Calculated properties

According to HSE06 hybrid DFT, Cr substituting for Ga in beta-gallia (Ga octahedral site, q=+1, 2 unpaired spins) (remark: its small supercell probably lowers the symmetry) has a Cr–O distance (4th nearest O atom) of 1.96 Å, a Cr–O stretching force constant for the 4th nearest O atom of 3.6 eV/Å², a Cr–O distance (5th nearest O atom) of 2.02 Å, a Cr–O stretching force constant for the 5th nearest O atom of 3.1 eV/Å², a Cr–O distance (6th nearest O atom) of 2.02 Å and a Cr–O stretching force constant for the 6th nearest O atom of 2.6 eV/Å².